Computed values

Zn3Au4AgLa2 in P-4m2 by DFT (r2SCAN) => small-sphere absorption in water over the 400–700 nm range 29 μm²/μm³, small-sphere absorption in water over the 700–1350 nm range 3.9 μm²/μm³
Pd2MgSrGe2 in P-3m1 by DFT (r2SCAN) => small-sphere absorption in water over the 400–700 nm range 33 μm²/μm³, small-sphere absorption in water over the 700–1350 nm range 4.7 μm²/μm³